DFT results

formula  symmetry  functional  ΔE_f [eV per atom]
ZnMo8O10  I41  r2SCAN+U  -1.41